DFT results

compound	space group	system	method	remark	result
AlCu	C2/m	copper monovacancy, angle between the a and c axes of 125°	PBEsol	the same calculation in r2SCAN missed its lab check on diffusion in compounds; the path runs obliquely to this direction	migration barrier (along c) 1.33 eV; activation energy of diffusion, formation plus migration (along c, stoichiometric crystal at 300 °C) 1.71 eV
an isolated pair of neutral Zn and Tc atoms	-	lowest electronic state found, head-on collision, by centre-of-mass energy	scalar-relativistic LDA	not checked against measurements	distance of closest approach (at 1 eV) 1.890 Å; distance of closest approach (at 3 eV) 1.763 Å; distance of closest approach (at 10 eV) 1.558 Å; distance of closest approach (at 30 eV) 1.324 Å; distance of closest approach (at 100 eV) 1.057 Å; distance of closest approach (at 300 eV) 0.824 Å
beryllium-substituted zincblende AlN with a cation-site dopant fraction of 6.25% balanced by vacancies at 2.08% of the nitrogen positions	-	fully relaxed Al₄₅Be₃N₄₇ supercell, one special quasi-random structure	LDA	not checked against measurements	lattice constant a 4.331 Å
bond scission in a free HfCl₃(NSi₂H₆) molecule to form HfCl₃ and NSi₂H₆	-	-	ωB97M-V//ωB97X-D3(BJ)	not checked against measurements	bond dissociation energy at 0 K 5.01 eV
amorphous In-Ga-Zn-O (In:Ga:Zn = 3:1:2)	-	O atom (bonded to 2 Ga and 1 Zn; 3.15 Å from the defect) at an O vacancy (charge +2; the missing O was bonded to 2 In and 2 Zn; nearest metals Zn at 2.1 Å, In at 2.4 Å, In at 2.5 Å, Zn at 2.5 Å and In at 3.2 Å)	r²SCAN	not checked against measurements; a learned potential made the glass; without the cell's charged background, about 0.2 eV higher per unit of positive charge; with the core hole its sign may differ	initial-state O 1s binding-energy shift (relative to its element's mean in the defect-free film) 0.20 eV; initial-state O 1s binding-energy shift (relative to the same atom without the defect) 0.08 eV
bare ruthenium (0001) substrate compared with AlN(0001) whose uppermost Al sites are 75% NH₂-capped and 25% NH₃-capped	-	initial uptake of bis(cyclopentadienyl)ruthenium with no inhibitor, p_precursor = 10 Pa	transition-state theory on r2SCAN+rVV10 (no better than guessing on published processes)	this method missed its lab check on sticking probabilities; first steps on ideal surfaces, not a film's selectivity; this approach missed its lab check on selectivity; uptake on Ru(0001) may be too high	log10 of the uptake rate on Ru(0001) over that on AlN (150 °C) 39.3; log10 of the uptake rate on Ru(0001) over that on AlN (250 °C) 32.4; log10 of the uptake rate on Ru(0001) over that on AlN (350 °C) 27.7
CoSi2	Fm-3m	free-standing 0.71 nm thick (100) film, 5 atomic layers, both faces Si-terminated, with 7.1 O atoms/nm² adsorbed in an ordered layer on the top face, 300 K, current along [001]	PBEsol on rescaled r2SCAN geometries	not checked against measurements	ballistic conductance per width (Fermi level shifted by -0.2 eV) 6.38 G₀/nm; ballistic conductance per width (Fermi level shifted by -0.1 eV) 6.34 G₀/nm; ballistic conductance per width (Fermi level shifted by +0.1 eV) 5.82 G₀/nm; ballistic conductance per width (Fermi level shifted by +0.2 eV) 5.76 G₀/nm
H at an interstitial site in amorphous In-Ga-Zn oxide (In:Ga:Zn = 1:2:1 at. ratio)	-	simulation cell of 171 atoms, sample ID 8	r²SCAN	a learned potential made the glass; the activation energy is too high, to judge by measurements	long-range migration barrier from the deepest site (charge +1) 1.69 eV
(0001) surface of graphite	-	one impact of a neutral 5 eV Ar atom, incident angle 60° (0° = normal), undeflected path 1.38 Å from one C and 1.31 Å from a second, both in the top layer, sample at 0 K, depths referenced to the topmost host atom, negative outward	r2SCAN molecular dynamics	one trajectory, not a mean	distance from the projectile to its nearest atom (at 88.4 fs) 2.85 Å; distance from the projectile to its nearest atom (at 119.6 fs) 3.17 Å; distance from the projectile to its nearest atom (at 135.2 fs) 3.35 Å; distance from the projectile to its nearest atom (at 150.7 fs) 3.50 Å; distance from the projectile to its nearest atom (at 181.9 fs) 3.77 Å
Ge	Fd3̄m	under (111)[112̄] shear, all other stress components relaxed	HSE06 on r2SCAN geometries	the same calculation in r2SCAN missed its lab check; a rough estimate, from a coarse k-mesh	ideal shear strength (estimated at r2SCAN's peak strain) 6.46 GPa
initially bare α-Al2O3(0001), after adsorbing 7.3 HCl per nm²	-	removal of one surface atom as AlCl3(g), 1.37 nm² cell	HSE06//r2SCAN+rVV10	not checked against measurements; a rebuilt layer, which a real surface needn't reach; an upper bound	removal energy (at the easiest site found, with any ligands taken from the surface) 0.64 eV
gaseous VH3	-	name: vanadium trihydride	B2GP-PLYP-D3(BJ)//ωB97X-D3(BJ)	not checked against measurements	vertical ionization energy 9.76 eV; adiabatic ionization energy (the cation is rearranged) 6.71 eV; vertical electron affinity 1.00 eV; adiabatic electron affinity 1.43 eV; anion vertical detachment energy 1.69 eV